{"compound": "hydroxylated monoclinic HfO2(-111), with 2.3 terminal OH and 2.3 bridging OH per nm²", "system": "reaction O-H* + CoCp2 → O-Co(C5H5)* + CpH (first ligand exchange), 1.31 nm² cell", "method": "r²SCAN+rVV10", "remark": "its electronic state is in doubt", "interatomic distance of the newly created Co-O bond in the reaction product [angstrom]": 1.96}